compound & space group & system & functional & remark & b(⁹¹Zr) (axial hf coupling, A∥ = a + 2b) [MHz] \\
\hline
ordered Hf$_{0.5}$Zr$_{0.5}$O$_2$ & Pc & H-Ta pair (H$_{i}$–Ta$_{Hf}$), polar orthorhombic phase, Hf and Zr in alternate (001) planes, charge +1, spin 1/2, about C1 symmetry, nucleus: Zr with 7 O at 2.04 to 2.25 Å, 3.46 Å from the atom with the most spin & HSE06 & hardly checked against measurements for such a metal; this charge is never the stable one; the isotropic part lacks core polarization & -0.39 \\
zircon (ZrSiO$_4$) & - & La-for-Zr substitution (LaZr), charge +1, spin 1, about C1 symmetry, nucleus: Zr with 8 O at 2.05 to 2.31 Å, 2.11 Å from the atom with the most spin & PBEsol on HSE06 geometries & the defect's images may have set the spin's place; the isotropic part lacks core polarization & 0.17 \\
monoclinic ZrO2 & P21/c & Si on Zr's site next to Ti on Zr's site, charge +1, spin 1/2, about C1 symmetry, nucleus: Zr with 7 O at 2.04 to 2.28 Å, 2.18 Å from the atom with the most spin & r2SCAN on HSE06 geometries & a lower, rearranged state exists; the isotropic part lacks core polarization; in a test radical the isotropic part was over 25% off the all-electron value & -1.00 \\
alpha-quartz silicon dioxide & - & Na-Zr pair (Na$_{i}$–Zr$_{Si}$), charge 0, spin 1/2, about C1 symmetry, nucleus: Zr with 4 O at 1.97 to 2.06 Å, part of the defect and with the most spin & HSE06 & hardly checked against measurements for such a metal; this charge is never the stable one; the orbital term is left out, and may be large; the isotropic part lacks core polarization & 13.4 \\